At the SevenNet-0 (machine-learned potential) level, BST50 (BaSrTi2O6) in Pmm2 shows a ΔEf of -3.2 eV/atom.

According to r²SCAN+rVV10, SbTaC2 in P63mc (remark: doubtful: it includes the strain energy of another functional's geometry) has a ΔEf of 0.6 eV/atom.

At the r2SCAN meta-GGA level, Ag2Ta8O21 in C2/m shows a ΔEf of -2.8 eV/atom.

According to optB88-vdW, ordered Ta0.5Nb0.5S2 in P-3m1 has a ΔEf of -1.3 eV/atom.

At the PET-OMat-S (machine-learned potential) level, Na3YCl6 in R-3 shows a ΔEf of -2.2 eV/atom.

According to r2SCAN meta-GGA, ZrPt2Si3 in Pmc21 has a ΔEf of -0.7 eV/atom.

At the GGA-PBEsol level, TiHfCN in P4/mmm shows a ΔEf of -1.5 eV/atom.

According to MACE-MPA-0 (machine-learned potential), TaSiGe in F222 has a ΔEf of -0.3 eV/atom.